WC gives Re₂B(101) (I4/mcm) (8.7 Å film) an electronic density of states near the Fermi level (within about 0.2 eV) of 0.645 states/eV per atom.

DFT (PBE) gives CoAg₂Cu(110) (P4mm) (5.8 Å film) an electronic density of states near the Fermi level (within about 0.2 eV) of 0.728 states/eV per atom, a spin polarisation in the vicinity of the Fermi level of -52.78 % and a largest atomic spin magnetic moment of 1.724 μ_B.